Crystal & Space group & Theory & Remark & Highest zone-center phonon frequency [cm⁻¹] \\
\hline
TiNb$_2$Cu & P4mm, No. 99 & PET-MAD-S 1.6 (machine-learned potential) & without LO-TO splitting & 252 \\
ordered ZnSe$_{0.2}$Te$_{0.8}$ & I$\bar{4}$m2, No. 119 & PET-MAD-S 1.6 (machine-learned potential) & without LO-TO splitting & 211 \\